Compound	Symmetry	Theory	Permittivity at 633 nm (ε1)	Permittivity at 633 nm (ε2)
CaCuAu4Zn2	R-3m	r2SCAN	-15	13
Ba2CaMg3Sn4	P-4m2	r2SCAN	7.9	18
CaNi4Ga2	P42/mnm	r2SCAN	-8.6	20
SmMg2Cu9	P63/mmc	r2SCAN	-14	8.8
NbWIr2	P4/mmm	r2SCAN	11	26
PrCuGa3	I4mm	r2SCAN	-1.1	32
TiVCo	Amm2	r2SCAN	0.29	31
CaYMg2Au4	P4/mmm	r2SCAN	-13	6.2